r2SCAN+D3(BJ) predicts that the (010) surface of CuGeO3 (space group P21/c) (13.5 Å film) has a γ$_{surf}$ of 1.6 J m⁻².

r2SCAN+SOC gives lithium replacing niobium in Heusler NbRu$_2$Al (x_Li = 25%) a near-Fermi-level density of states (DOS, window half-width ≈ 0.4 eV) of 0.585 states/eV per atom.

DFT-HSE06 predicts that trigonal TiNbCAs (11-20) (space group P-3m1, trigonal) (4.9-Å-thick slab) has a near-Fermi-level density of states (DOS, window half-width ≈ 0.2 eV) of 0.392 states/eV per atom.

LAK predicts that orthorhombic Mg$_2$CdY$_3$Cu$_3$ (space group Amm2, orthorhombic) (remark: doubtful: it includes the strain energy of another functional's geometry) has a ΔE$_f$ of -0.2 eV per atom.

HSE06+D3(BJ) gives BiSbP2Te6 (space group Cm) (remark: doubtful: it includes the strain energy of another functional's geometry) an enthalpy of mixing ΔH$_{mix}$ from the C2/m end members SbPTe$_3$ and BiPTe$_3$ of 0.869 meV atom⁻¹.

DFT (LDA) gives the (110) surface of K3BP2 (space group C2/c) (12.3 Å film) an E$_{vac}$ − E$_{VBM}$ of 3.0 eV.

DFT-PBEsol gives a thin (100)-oriented layer of AgCu$_4$Al$_2$ (around 8 Å in thickness, indices relative to the ordered structure's axes, outermost Ag exchanged for Ni) a work function of 4.3 eV.

DFT-HSE06 gives bismuth replacing niobium in fergusonite YNbO$_4$ (substitution level 1/4) (remark: doubtful: it includes the strain energy of another functional's geometry) a substitution energy E$_{sub}$ of 7.9 eV.